Simulation summary

K2Fe2O(BO3)2 [P321, No. 150]
functional: r2SCAN+U
bulk modulus B: 48 GPa

defect chalcopyrite ZnGa2S4(102) slab
functional: HSE06, as a correction to r2SCAN+rVV10
IP_HSE06: 7.24 eV
electron affinity χ calculated with HSE06: 3.55 eV

MoSi2-type ReSi2
functional: r2SCAN+rVV10
magnetization M: 0.00 Bohr magnetons per atom

La4SiO2 [I4/mmm, No. 139]
functional: r2SCAN
magnetization M: 0.00 Bohr magnetons per atom

Ca3Pd6Bi5(011) slab [Immm, No. 71]
functional: r2SCAN
γ_surf: 0.56 J m-2

CdAsP [I2_12_12_1, No. 24]
functional: HSEsol
magnetization M: 0.00 Bohr magnetons per atom

LiPd6Te [I4/mmm, No. 139]
functional: r2SCAN
D_calc: 10.48 g cm⁻³
energy relative to competing phases: 14 meV/atom
cohesive energy Ec: 3.86 eV atom⁻¹
density of states at the Fermi energy: 0.53 per eV per atom

Cu2ZrSn [P6_3/mmc, No. 194], H_i center
functional: r2SCAN
interstitial hydrogen binding energy: -0.71 eV
relaxation volume of one H interstitial: 5.4 Å^3
change in the cell's net magnetic moment due to a single hydrogen interstitial: 0.00 Bohr magnetons

Ba3Cu2O6 [I4/mmm, No. 139]
functional: r2SCAN
largest atomic magnetic moment: 0.67 Bohr magnetons
magnetisation μ0M: 0.00 T
unsigned degree of spin polarisation at EF: 0.00 %
energetic preference for ferromagnetism over the lowest-lying alternative ordering: -30 meV per magnetic atom

Cs3PbCu4(SO4)8 [P1, No. 1]
functional: r2SCAN+U
energy relative to competing phases: 56 meV/atom

Ac [Fm-3m, No. 225]
functional: r2SCAN
magnetization M: 0.00 Bohr magnetons per atom

Ba2GaN [Pnma, No. 62]
functional: r2SCAN
D_calc: 5.13 g cm⁻³
energy relative to competing phases: 23 meV/atom
cohesive energy Ec: 3.53 eV atom⁻¹
density of states at the Fermi energy: 0.39 per eV per atom